First-principles data

Formula, Space group, Case, Theory, Remark, Result, experiment
monoclinic Sr5Te3SSe, Cm, -, DFT (PBEsol), -, ε∞ (isotropic average) 5.873; directionally averaged long-wavelength refractive index 2.423, -
hexagonal ZnS, P6_3mc, external pressure of 5 GPa, r2SCAN+D3(BJ), -, ε∞ (isotropic average) 5.445; directionally averaged long-wavelength refractive index 2.333; signed birefringence (nε − nω) 0.003, "ZnS (phase not stated) at ambient pressure: electronic permittivity = 5.2; ZnS (sphalerite, F-43m) at ambient pressure: refractive index = 2.37 (at 589 nm); ZnS (wurtzite, P63mc) at ambient pressure: size of the birefringence = 0.004 (single crystal, at 1400 nm)"
chalcopyrite MgGeP2, -, -, DFT (PBEsol), doubtful, ε∞ (isotropic average) 9.747; directionally averaged long-wavelength refractive index 3.122, -
orthorhombic MgPb4Se2S3, Imm2, -, DFT (PBEsol), doubtful, ε∞ (isotropic average) 15.82; directionally averaged long-wavelength refractive index 3.978, -